Within DFT-PBEsol, In at the Σ7 symmetric tilt GB with (321) boundary plane and [-111] rotation axis in fcc Cu (Γ = 1/0.96 atoms/nm²) (remark: the same calculation in r2SCAN missed its lab check) is found to have a lowest segregation energy, referenced to a substitutional site in bulk Cu (negative values favour segregation) of -0.79 eV.